First-principles data

According to HSE06, a neutral O vacancy (site 5 of 6) in Zn3InFeO6 (R3m) (33-atom cell) (remark: not the ground state) has an electronic density of states near the Fermi level (within about 0.4 eV) of 0.040 states/eV per atom, a near-EF spin polarization of -15.38 %, a net μ_spin per cell of 15 μ_B and a max. atomic spin moment ms of 4.066 μ_B.